Calculated properties

rev-vdW-DF2//r2SCAN+rVV10 predicts that the reaction RuCp2 → Ru(C5H5)* + C5H5* (RuCp2 = bis(cyclopentadienyl)ruthenium) on hydroxylated monoclinic HfO2(-111), with 2.3 terminal OH and 2.3 bridging OH per nm² (1.31 nm² cell) (remark: r2SCAN+rVV10 missed its lab check on barriers) has an E_TS − E(separated reactants) of 1.45 eV.
transition-state theory on optB88-vdW//r2SCAN+rVV10 gives tricarbonyl(1,3-cyclohexadiene)ruthenium adsorbed on a full inhibitor layer of acetylacetone (enol) (bound by Hacac → C5H7O2* + ½ H2; 2.7 per nm²), less one molecule per cell, on clean Cu(111) surface (lateral cell area 1.48 nm², under 10 Pa of gas) (remark: not checked against measurements; the inhibitors move aside, over an unknown barrier; with estimated vibrations) a log10(equilibrium coverage) of the molecularly adsorbed species at 250 °C, as a fraction of sites and with reactions neglected of -2.7.
rev-vdW-DF2//r2SCAN+rVV10 predicts that the reaction CCTBA → Co2(CO)6* + C6H10* (CCTBA = dicobalt hexacarbonyl tert-butylacetylene) at a full inhibitor layer of butanethiol (bound by BuSH → C4H9S* + ½ H2; 5.6 per nm²), less one molecule per cell, on clean TiN (100) facet (surface cell area 1.78 nm²) (remark: not checked against measurements; a surface atom is drawn up, over an unknown barrier; from a constrained structure, not a true saddle; the inhibitors move aside, over an unknown barrier; the reference layer relaxed to a lower form) has an E_TS − E(separated reactants) of 6.48 eV.
r2SCAN+rVV10 predicts that the reaction HfCl4 → HfCl3* + Cl* at a full inhibitor layer of (dimethylamino)trimethylsilane (bound by SiMe3(NMe2) → SiC5H14N* + ½ H2; 2.0 per nm²) on bare Rh(111) (0.99 nm² cell) (remark: not checked against measurements; r2SCAN+rVV10's magnetism here may be an artefact; the inhibitors move aside, over an unknown barrier) has an energy of the adsorbed products relative to the separated reactants of -1.47 eV.
transition-state theory on optB88-vdW//r2SCAN+rVV10 gives the reaction N-H* + Hf(NMe2)4 → N-Hf(NMe2)3* + HNMe2 (Hf(NMe2)4 = tetrakis(dimethylamido)hafnium) at a full inhibitor layer of benzoic acid (bound by PhCOOH + NH2* → C7H5O2* + NH3; 4.3 per nm²), less one molecule per cell, on a-Si₃N₄ with 4.3 NH₂/nm² and 4.3 NH/nm² (lateral cell area 1.16 nm², under 10 Pa of gas) (remark: not checked against measurements; a higher saddle may lie on the way; its edge-sharing tetrahedra may be unusually reactive; one patch of a glass that a learned potential made; the slab has a lower form; with estimated vibrations) an activation energy of the reaction from the adsorbed state, from the local Arrhenius slope at 250 °C of 3.86 eV, a lg(k/s⁻¹) for the reaction starting from the adsorbed state, 250 °C of -28.6, a log10 k_r (reverse reaction, k_r in s⁻¹) at 250 °C of 8.1 and a log10 of the reactive sticking probability at 250 °C of -39.2.
transition-state theory on r2SCAN+rVV10 predicts that the reaction RuCp2 → C10H9Ru* + H* (by C-H scission, with the H going to the surface's O; RuCp2 = bis(cyclopentadienyl)ruthenium) on (2×1) oxygen-covered Mo(110) surface (½ ML in threefold sites) (lateral cell area 1.12 nm², under 10 Pa of gas) (remark: this method missed its lab check on sticking probabilities; with estimated vibrations) has a log10 of the first-order pre-exponential factor for reaction of the adsorbed species in s⁻¹ at 250 °C of 12.4 and a lg(k/s⁻¹) for the reaction starting from the adsorbed state, 250 °C of 7.0.
transition-state theory on r2SCAN+rVV10 predicts that the reaction O-[C4H12NSi]* + Mo(NMe2)4 → O-Mo(NMe2)3* + [C4H12NSi]NMe2 (Mo(NMe2)4 = tetrakis(dimethylamido)molybdenum) at a full inhibitor layer of bis(dimethylamino)dimethylsilane (bound by SiMe2(NMe2)2 + H* → SiC4H12N* + C2H7N; 2.1 per nm²) on amorphous SiO2 with 4.1 OH per nm² (1.45 nm² cell, gas at 10 Pa) (remark: not checked against measurements; from a constrained structure, not a true saddle; its electronic state is in doubt; one patch of a glass that a learned potential made; the slab has a lower form; with estimated vibrations) has a common logarithm of the net per-site reaction rate in s⁻¹ at 150 °C, competition from other reactions ignored of -32.4, a common logarithm of the net per-site reaction rate in s⁻¹ at 250 °C, competition from other reactions ignored of -27.2 and a common logarithm of the net per-site reaction rate in s⁻¹ at 350 °C, competition from other reactions ignored of -23.6.
optB88-vdW//r2SCAN+rVV10 gives the reaction [C2H3O2]* + HfCp2Me2 → Me* + [C2H3O2]Hf(C5H5)2Me* (HfCp2Me2 = bis(cyclopentadienyl)dimethylhafnium) at a full inhibitor layer of acetic acid (bound by AcOH → C2H3O2* + ½ H2; 7.6 per nm²), less one molecule per cell, on bare Ru(0001) (1.57 nm² cell) (remark: not checked against measurements; a product has no bond to the surface, and might desorb) an energy of the adsorbed products relative to the separated reactants of -1.07 eV.